Crystal & Space group & Case & Functional & Remark & Substitution energy E$_{sub}$ [eV] \\
\hline
Fr4TeO5 & I4 & Nb substituting for Te, 1 in 4 & DFT (PBEsol) & doubtful: the cell's symmetry or starting geometry may have kept it from a lower structure & -4.28 \\
Al$_{2}$GaN$_{2}$P & P1, #1 & Ge-for-Al substitution (GeAl) (site 3 of 4), 1 of 8 replaced & HSE06 hybrid DFT & doubtful: it includes the strain energy of another functional's geometry & 3.56 \\